DFT results

N3 Sr2 V1 (space group C2/c, #15), (001) slab, top layer N, then Sr, from the bulk band edges / r2SCAN meta-GGA / ionization energy: 4.12 eV
β-ZnP<sub>2</sub>O<sub>6</sub>, (100) slab, top layer O, then O, a half-occupied layer of O and P, from the bulk band edges / HSE06 hybrid DFT / ionization energy: 11.59 eV
KMnF<sub>4</sub>·H<sub>2</sub>O (space group C2/c, #15), (101) slab, top layer K, then FH, from the bulk band edges / HSE06 hybrid DFT / ionization energy: 7.14 eV
As1 N1 Sr2 Zn1 (space group P2<sub>1</sub>/m, #11), (10-1) slab, top layer As, then Sr, from the bulk band edges / HSE06 hybrid DFT / ionization energy: 3.62 eV
Cu2CdSiTeS3 (space group Cm), (110) surface, ending in half a plane of Cd over S, from the bulk band edges / HSE06 hybrid DFT / ionization energy: 5.77 eV
Br1 N1 Sr2 (space group R-3m, #166), (10-14) slab, top layer Sr, then NBr, from the bulk band edges / HSE06 hybrid DFT / ionization energy: 3.66 eV
α-Ga<sub>2</sub>O<sub>3</sub>, (01-12) slab, top layer O, then Ga, from the bulk band edges / HSE06 hybrid DFT / ionization energy: 7.93 eV
Cl1 O3 Rb1 U1 (space group P2<sub>1</sub>/m, #11), (001) slab, top layer Cl, then RbO, from the bulk band edges / HSE06 hybrid DFT / ionization energy: 8.00 eV